Computed values

| Formula | Case | Functional | Remark | ΔEB(C 1s) vs. C bonded to H, N and C in gas-phase pyridine [eV] |
|---|---|---|---|---|
| Si0.5Ge0.5(100)-(2×1), with one Cl on each dimer atom | C atom (bonded to H, N and C; one of 2 alike) of intact adsorbed pyridine, coverage 0.82 per nm² | PBEsol ΔSCF on r2SCAN+rVV10 geometries | not checked against measurements; one random arrangement of the alloy; a bond of the surface opens; less sure, as electrons probably drifted into a level that the hole pulls down | 0.39 |